DFT results

La₂AsTe (space group P4/mmm), on the lattice of La2AsSe / DFT-PBEsol / density of states within about 0.2 eV of the Fermi energy 0.376 states/eV per atom / ⟨vF⟩ 6.908 10⁵ m/s
MgHgZn2Te4 (space group P3m1), -3% biaxial strain in the (0001) plane / DFT-HSE06 / strain along the (0001) plane normal 1.950 %
CdGa2SnAs4 (space group I-42m) / PET-MAD-S 1.6 (machine-learned potential) / lowest q = 0 optical phonon frequency ν_opt (minus sign if imaginary) 61.09 cm⁻¹ / isotropic average of the lattice thermal conductivity tensor at room temperature 11.75 W m⁻¹ K⁻¹ / 300 K lattice thermal conductivity (LTC) transverse to the c axis 12.13 W m⁻¹ K⁻¹ / lattice thermal conductivity κL along c at room temperature 10.99 W m⁻¹ K⁻¹ / isotopically pure lattice thermal conductivity κ_pure at room temperature, averaged over x, y and z 11.97 W m⁻¹ K⁻¹
Pb3HgSTe3 (space group Pm) / DFT-r2SCAN / electron effective mass 0.47 m_0